Simulation summary

## zircon-type hafnium silicate, interstitial Ni (Niᵢ)
DD-RSH-CAM results
remark: a lower state may be missing; this method missed its lab check on levels
ZPL (h⁺ capture at q = +1): 5.62 eV
lattice relaxation energy for hole capture by the +1 charge state: 1.59 eV
⟨ħω⟩ (h⁺ capture, initial q = +1): 67 meV
lower-bound Huang-Rhys factor for capture of a hole by the defect with charge +1: 23.9
classical NMP hole-capture barrier (initial charge state +1): 2.55 eV
peak emission energy Eem for hole capture at charge +1 (if radiative): 4.03 eV

## In3AlAs4 in P-43m, Pt on In's site, an ordered alloy
HSE06 results
ZPL (h⁺ capture at q = -1): 0.63 eV

## Pb2ZrTiO6 in R3m, Co on Ti's site
DD-RSH-CAM results
remark: this method missed its lab check on levels
ZPL (e⁻ capture at q = -1): 2.86 eV
reorganisation energy λ for electron capture by a centre of charge -1: 1.13 eV
mean phonon energy ħω for electron capture at q = -1: 76 meV
classical barrier for nonradiative electron capture in the -1 charge state: 0.67 eV
Eem (radiative e⁻ capture, initial charge -1): 1.74 eV
full width at half maximum of the emission band at room temperature for electron capture at charge -1: 0.72 eV

## ordered In₀.₂₅Al₀.₇₅P in P4̄3m, cubic, Li-for-Al substitution (Li_{Al}), an ordered alloy
DD-RSH-CAM results
ZPL (e⁻ capture at q = -1): 1.62 eV
reorganisation energy λ for electron capture by a centre of charge -1: 0.31 eV
mean phonon energy ħω for electron capture at q = -1: 37 meV
Huang–Rhys factor S (lower bound, electron capture, q = -1): 8.6
classical barrier for nonradiative electron capture in the -1 charge state: 1.36 eV
Eem (radiative e⁻ capture, initial charge -1): 1.30 eV